DFT results

With DFT (PBEsol), we obtain for B sitting interstitially at the (211) twin boundary in MoSi$_2$ (C11b structure) (area per solute atom of 0.85 nm²) (remark: not checked against measurements) a ΔE$_{seg}$ for the preferred segregation site, vs an interstitial site in bulk MoSi$_2$ (<0 = bound) of -1.04 eV.